DFT results

Crystal, Space group, System, Theory, Theoretical bandgap energy [eV]
WSrBa2O6, R-3, +0.5% uniaxial strain along [0001], HSE06, 4.45